Calculated properties

At the r²SCAN+rVV10 level, polar orthorhombic (Pca21) HfO2 with In on 6.25% of the cation sites and compensating vacancies on 1.56% of the O sites ((111) film at +2% biaxial strain, one quasi-random Hf30In2O63 cell) shows an average effective coordination number of In of 5.8, a mean In bond length of 2.180 Å, an average effective coordination number of Hf of 6.6, a mean Hf bond length of 2.138 Å, an average effective coordination number of O of 3.4 and a mean O bond length of 2.140 Å.